Simulation summary

According to r²SCAN, rhombohedral Hf<sub>5</sub>C<sub>4</sub>O (R-3m) (fixed Ti<sub>5</sub>C<sub>4</sub>O cell) has a C<sub>33</sub> of 758.7 GPa, a C<sub>44</sub> of 355.5 GPa, a Voigt-Reuss-Hill Poisson ratio ν<sub>VRH</sub> of 0.266, a polycrystalline longitudinal elastic wave velocity v<sub>l</sub> of 7.470 km/s, a speed of sound (shear waves, polycrystal) of 4.216 km/s and a Debye temperature derived from elastic moduli of 645.8 K. According to GGA-PBEsol, tetragonal ZnAl<sub>2</sub>GeN<sub>4</sub> (I-42m) has a C<sub>33</sub> of 270.2 GPa, a C<sub>44</sub> of 157.7 GPa, a Voigt-Reuss-Hill Poisson ratio ν<sub>VRH</sub> of 0.264, a polycrystalline longitudinal elastic wave velocity v<sub>l</sub> of 8.445 km/s, a speed of sound (shear waves, polycrystal) of 4.785 km/s and a Debye temperature derived from elastic moduli of 715.0 K. At the r²SCAN level, rhombohedral CaCdPH (R-3m) shows a C<sub>33</sub> of 82.99 GPa, a C<sub>44</sub> of 40.14 GPa, a Voigt-Reuss-Hill Poisson ratio ν<sub>VRH</sub> of 0.218, a polycrystalline longitudinal elastic wave velocity v<sub>l</sub> of 5.143 km/s, a speed of sound (shear waves, polycrystal) of 3.088 km/s and a Debye temperature derived from elastic moduli of 381.6 K. At the GGA-PBEsol level, tetragonal La<sub>2</sub>RhIn<sub>4</sub>Pb<sub>2</sub> (I4/mmm) shows a C<sub>33</sub> of 133.1 GPa, a C<sub>44</sub> of 18.53 GPa, a Voigt-Reuss-Hill Poisson ratio ν<sub>VRH</sub> of 0.302, a polycrystalline longitudinal elastic wave velocity v<sub>l</sub> of 3.491 km/s, a speed of sound (shear waves, polycrystal) of 1.859 km/s and a Debye temperature derived from elastic moduli of 208.3 K.